Calculated properties

[r²SCAN] Mg₂LiAlSe₄ [Cm, no. 8]: ⟨d_NN⟩ (Al site, 4-fold coordination) = 2.440 Å
[GGA-PBEsol] Al2ZnSnN4 [Pm]: ⟨d_NN⟩ (Al site, 4-fold coordination) = 1.931 Å
[HSE] ordered AlSe₀.₅S₀.₅ [P2/m, no. 10]: ⟨d_NN⟩ (Al site, 4-fold coordination) = 2.424 Å
[HSE] MgAgAlTe3 [Cm]: ⟨d_NN⟩ (Al site, 4-fold coordination) = 2.648 Å
[r²SCAN] ordered In₀.₂₅Al₀.₇₅As₀.₅Sb₀.₂₅P₀.₂₅ [Pm, no. 6]: ⟨d_NN⟩ (Al site, 4-fold coordination) = 2.511 Å